First-principles data

[r2SCAN+rVV10] fluorinated anatase TiO2(101), with 5.2 terminal F and 5.2 bridging F per nm², surface Ti atom (bonded to 2 F and 4 O; 1.7 Å below the surface's top heavy atom; one of 6 alike): smallest bonded Ti–F distance = 1.74 Å, longest Ti–F bond length = 1.99 Å, smallest bonded Ti–O distance = 1.93 Å, longest Ti–O bond length = 2.07 Å
[r2SCAN+rVV10] OH-terminated amorphous SiO2 (4.1 OH nm⁻²), Ti atom (bonded to 4 F, and to 2 O of the surface) of intact adsorbed TiF4, coverage 0.69 per nm² (remark: one small patch, and a learned potential made the glass; the surface is metastable, as it has a lower form): smallest bonded Ti–F distance = 1.75 Å, longest Ti–F bond length = 1.87 Å, smallest r(Ti–O) to a substrate atom = 2.21 Å, d_max(Ti–O) to the surface = 2.27 Å, z coordinate relative to the highest non-hydrogen atom of the slab without adsorbate = 1.2 Å